Crystal; Space group; Case; Functional; Result
Zr₅In₃; P6₃/mcm, no. 193; -; DFT (r2SCAN); "modulus of rigidity (G) 48 GPa; Young's modulus 124 GPa"
Cu₃In₂GaSe₆; C2, no. 5; vanadium-on-Cu substitution; r2SCAN, against HSE06's band edges; "defect PL peak position 0.35 eV; classical barrier for nonradiative carrier capture 0.14 eV"
TlScS₂; P6₃/mmc, no. 194; -; the study of doping limits (r2SCAN, against HSE06's band edges); "n-type dopability limit below the conduction-band minimum (CBM) 0.42 eV; p-type pinning level E_pin − E_VBM -0.93 eV"
CeCu2Ge2; I4/mmm; (103) surface; DFT (r2SCAN); molecular NH₃ adsorption energy (DFT, r2SCAN) -0.88 eV
Ba3Sn2; P4/mbm; (100) surface; DFT (r2SCAN); workfunction 2.16 eV
SrZrSe₃; Pnma, no. 62; -; DFT (r2SCAN); bulk elastic modulus 49 GPa
InSiSe₃; P3̄1m, no. 162; -; optB86b-vdW; "density ρ 5.03 g/cm^3; energy relative to the most stable decomposition products -49 meV/atom"
CdInPS; R3m; -; hybrid DFT (HSE06); calculated E_g^dir 1.58 eV
LiGaO₂; Pna2₁, no. 33; -; DFT (r2SCAN); "splitting between the lowest and next conduction bands at the conduction band minimum 3.42 eV; minimum energy spacing between the highest and second-highest valence bands near the band edge 0.01 eV; m_h* along the lightest direction 0.94 m0; m_h* along the heaviest direction 4.25 m0; energy separation between the VBM and the opposite-spin valence band edge 0.00 eV; splitting between the top two valence bands at the VBM 0.09 eV"
Ir₂NbAl; I4/mmm, no. 139; -; DFT (r2SCAN); "density ρ 13.95 g/cm^3; energy relative to the most stable decomposition products 91 meV/atom; atomisation energy per atom 6.85 eV/atom; electronic density of states at the Fermi level N(E_F) 0.25 per eV per atom"
Sc₃CdC₂; P6₃/mmc, no. 194; -; DFT (r2SCAN); bulk elastic modulus 74 GPa
Ti₄Sb₂O₁₁; C2/c, no. 15; -; DFT (r2SCAN); calculated bandgap energy 2.46 eV
CaLa2Te4; P2/m; -; r2SCAN+rVV10; "density ρ 5.20 g/cm^3; energy relative to the most stable decomposition products 88 meV/atom; atomisation energy per atom 4.74 eV/atom"
CaRhBi2; P4/nmm; neutral Bi vacancy; r2SCAN+rVV10; M_tot(with vacancy) − M_tot(pristine) 0.01 Bohr magnetons
Ta₃C₂; P3̄m1, no. 164; (011̄7) face; DFT (r2SCAN); workfunction 4.00 eV
Ti₄SiN₂; P6₃/mmc, no. 194; -; DFT (r2SCAN); atomic volume 12.3 A^3/atom
Y₆InSi₂; Immm, no. 71; (011) face; DFT (r2SCAN); specific surface energy 1.18 J/m²
LaNiAl6; P4/mmm; -; DFT (r2SCAN); ΔH_f -0.46 eV/atom
cinnabar-type HgSe; P3221; interstitial H; r2SCAN+rVV10, against HSE06's band edges; "ionisation energy of the defect's deepest level with respect to the closer band edge 0.07 eV; donor energy level below the bottom of the conduction band 0.07 eV; acceptor level above the VBM 1.35 eV"
AuIn3O6; P-1; -; the study of doping limits (r2SCAN, against HSE06's band edges); "n-type dopability limit below the conduction-band minimum (CBM) -0.05 eV; p-type pinning level E_pin − E_VBM 0.68 eV"
Ge₇Si; P4̄3m, no. 215; (210) face; DFT (r2SCAN); specific surface energy 1.21 J/m²
Zr₃AlN; Pm3̄m, no. 221; -; r2SCAN+rVV10; "density ρ 5.94 g/cm^3; atomisation energy per atom 6.28 eV/atom; electronic density of states at the Fermi level N(E_F) 0.654 per eV per atom"
Bi2SiO5; Cmc21; no spin; DFT (r2SCAN); "density ρ 7.82 g/cm^3; atomisation energy per atom 4.91 eV/atom"
AgGa5Se4S4; P-4; -; hybrid DFT (HSE06); "calculated E_g^dir 2.09 eV; calculated E_g^SOC 2.00 eV"